PBE0-D3(BJ)//ωB97X-D3(BJ) gives the gas-phase dissociation SnCl2(NCMe) → SnCl(NCMe) + Cl (NCMe: acetonitrile) (remark: not checked against measurements) a bond dissociation energy at 0 K of 4.03 eV. LAK on r2SCAN geometries predicts that an In atom (with a share of the trapped electrons; neighbours O at 2.11, 2.17 and 2.30 Å; nearest metal In at 2.82 Å; 3.38 Å from the defect) at interstitial H (charge -1; as a hydroxyl; nearest metals Zn at 2.2 Å, In at 2.5 Å, In at 2.7 Å, Ga at 3.3 Å and Ga at 3.3 Å) in amorphous phase of In-Ga-Zn-O with 3:1:2 cation stoichiometry (remark: such values missed their lab check, which had only other elements; a learned potential made the glass; the structure isn't a minimum in HSE06; it may ionize in a larger cell; metals trap two of the electrons, and in HSE06 such forms are almost never as stable as charge +1; includes a lasting rearrangement of the glass) has a ¹¹⁵In NMR quadrupolar coupling parameter C_Q of 329 MHz and an asymmetry parameter η of the electric field gradient tensor of 0.89. rev-vdW-DF2 predicts that crystalline Mo2Cl10 (molecular crystal, sp. gr. C2/m, Z(primitive) = 3) (remark: this method missed its lab check on differences between like compounds; melting and decomposition are ignored; the crystal's vibrations may need more k-points; the crystal's electronic state is unsure; this functional's sublimation energies depend on the pseudopotentials) has a log10 of the vapor pressure in Pa at 25 °C of -1.6, a log10 of the vapor pressure in Pa at 50 °C of -0.3, a log10 of the vapor pressure in Pa at 100 °C of 1.8, a log10 of the vapor pressure in Pa at 150 °C of 3.3 and a temperature giving 1 Torr saturation vapor pressure over the solid of 383 K. rev-vdW-DF2//r2SCAN+rVV10 predicts that the reaction SnH4(g) → SnH3* + H* (dissociative adsorption) at the two atoms of one dimer (bare Si and bare Si) on clean Si(001)-2×1 (2.36 nm² cell) (remark: r2SCAN+rVV10 missed its lab check on barriers; a barrierless path may exist) has an activation barrier relative to the adsorbed state of 0.04 eV, an E_TS relative to separated reactants of -0.57 eV and an energy barrier of the reverse step of 1.79 eV. PBEsol on r2SCAN+rVV10 geometries gives a shorted MIM capacitor with a wurtzite Ga0.67Sc0.33N(0001) dielectric and Al(111) electrodes (8 cation planes thick, ordered alloy with zigzag chains of the rarer cation, fcc Al strained to fit the film, single domain) (remark: the same calculation in r2SCAN+rVV10 missed its lab check; an electrode reconstructed; an interface reacted; includes any change in the interface's bonding) a ferroelectric modulation of the electron barrier height (polarisation away from minus towards the electrode) of -0.22 eV. rev-vdW-DF2 gives a single Nb_Si defect 0.6 Å beneath the Si-terminated (111) surface of C54-TiSi2 (lattice constants ordered a < b < c) (remark: the clean surface is partly reconstructed) a height of the niobium atom over the uppermost atoms of the pristine surface of -0.61 Å, an off-center displacement of Nb of 0.27 Å, a shortest Nb–Ti distance of 2.55 Å, a shortest Nb–Si distance of 2.62 Å, a Bader charge on Nb of 0.19 e and a maximum host-atom displacement of 0.49 Å. PBE0-D4//rev-vdW-DF2 gives gaseous Ga2(C2H7N2)2H4 in the saturated vapor over solid Ga2(C2H7N2)2H4 (C2H7N2 has SMILES CN(C)[NH-]) (molecular crystal, space group Cc, 2 formula units per primitive cell) (remark: the same calculation in rev-vdW-DF2 missed its lab check on differences between like compounds; melting and decomposition are ignored; this method overstates metal-organics' vapor pressures, on average over tenfold) a mole fraction in the saturated vapor at a total pressure of 1 Torr of 1. HISS predicts that interstitial Cl in amorphous Ga-Zn oxide (Ga:Zn = 1:1) (at a site where it rests at charge -1 as a chloride ion, with Cl bonded to Zn at 2.32 Å, Ga at 2.63 Å, Fermi level at the conduction band minimum, against ½Cl2) (remark: a learned potential made the glass; not checked against measurements; one site in one model) has a charged-state formation energy (q = -1) of -1.87 eV.